Computed values

r2SCAN+rVV10 gives a surface Al atom (bonded to 5 O, and to O of the adsorbate; 2.0 Å below the adsorbate-free surface's top heavy atom) beside intact adsorbed RuCpEt(CO)2 on amorphous Al2O3 surface at a coverage of 7.2 OH per nm² (coverage 0.90 × 10¹⁴ cm⁻²) (remark: one small patch, and a learned potential made the glass; the surface is metastable, as it has a lower form) a d_min(Al–O) of 1.82 angstrom, a maximum bond distance r_max(Al–O) of 2.01 angstrom and a surface–adsorbate Al–O bond length of 2.20 angstrom.

r2SCAN with a full core hole predicts that an O atom (neighbours Ga at 1.82 Å (which has 5 O), Ga at 1.85 Å (4 O), In at 2.30 Å (6 O), In at 2.62 Å (6 O)) in amorphous phase of InGaZnO4 (270 K/ps quench) (melt-quench model no. 2, without defects, 1 eV smearing, energy calibration from the experimental ZnO peak position) (remark: not checked against measurements; a learned potential made the glass) has an oxygen K-edge photoabsorption cross section at peak 1 of 2 of 0.95 Mb and an O K-edge XANES peak height (absolute cross section, 2nd of 2 peaks) of 1.04 Mb.

RPBE//rev-vdW-DF2 predicts that the reaction MoF5* + Si* → MoF4* + SiF* on Mo(110) (remark: this method puts whole depositions too far uphill) has a reaction energy for separately adsorbed reactants and products of -0.89 eV.

r2SCAN+rVV10 gives the etch step (*Si)GeH(OH)2 → *SiH + Ge(OH)2(g) (Ge(OH)2 leaving) on Si(111) with every top Si atom bearing a single H (1.15 nm² slab cell) a zero-point energy correction to the barrier height of -0.07 eV and a ΔZPE for the step to the separated products of -0.03 eV.